DFT results

orthorhombic BaLaCuTeSe2 [Cmcm, orthorhombic] / HSE06 + SOC / intrinsic a-axis conductivity normalised by the relaxation time τ at 900 K 0.00051 ×10¹⁸ per Ω m s / ratio of b-axis electrical conductivity to relaxation time at 900 K without doping 0.00014 ×10¹⁸ per Ω m s / intrinsic c-axis conductivity normalised by the relaxation time τ at 900 K 0.00024 ×10¹⁸ per Ω m s
β-tin(II) sulfide [Cmcm, orthorhombic] / HSE06 + SOC / intrinsic a-axis conductivity normalised by the relaxation time τ at room temperature 2.3e-05 ×10¹⁸ per Ω m s / intrinsic a-axis conductivity normalised by the relaxation time τ at 600 K 0.012 ×10¹⁸ per Ω m s / intrinsic a-axis conductivity normalised by the relaxation time τ at 900 K 0.13 ×10¹⁸ per Ω m s / ratio of b-axis electrical conductivity to relaxation time at room temperature without doping 4.1e-05 ×10¹⁸ per Ω m s / ratio of b-axis electrical conductivity to relaxation time at 600 K without doping 0.024 ×10¹⁸ per Ω m s / ratio of b-axis electrical conductivity to relaxation time at 900 K without doping 0.28 ×10¹⁸ per Ω m s
InN [F-43m] / HSE06 + SOC / intrinsic conductivity normalised by the relaxation time τ at room temperature 0.00026 ×10¹⁸ per Ω m s / intrinsic conductivity normalised by the relaxation time τ at 600 K 0.068 ×10¹⁸ per Ω m s / intrinsic conductivity normalised by the relaxation time τ at 900 K 0.49 ×10¹⁸ per Ω m s
tetragonal Cu2GaAlSe4 [I-4, tetragonal] / r²SCAN + SOC (remark: The undoped crystal's own electrons and holes change the coefficient by 10 μV/K or more up to 10¹⁸ per cm³ at 900 K, and the second set's often at heavier doping and lower temperature too. Those values hang on the gap, and on giving electrons and holes the same relaxation time. r2SCAN usually makes a gap too narrow. HSE06 gives these bands a gap of 1.73 eV) / intrinsic a-axis conductivity normalised by the relaxation time τ at 600 K 0.00035 ×10¹⁸ per Ω m s / intrinsic a-axis conductivity normalised by the relaxation time τ at 900 K 0.016 ×10¹⁸ per Ω m s / intrinsic c-axis conductivity normalised by the relaxation time τ at 600 K 0.00036 ×10¹⁸ per Ω m s / intrinsic c-axis conductivity normalised by the relaxation time τ at 900 K 0.017 ×10¹⁸ per Ω m s